Formula & Symmetry & Functional & Mean atomic volume [Å^3/atom] \\
\hline
trigonal rhodium cadmium germanide Rh$_{3}$Cd$_{2}$Ge & P$\bar{3}$m1 & r2SCAN meta-GGA & 15.3 \\
WRe47 & P-62m & r2SCAN meta-GGA & 14.7 \\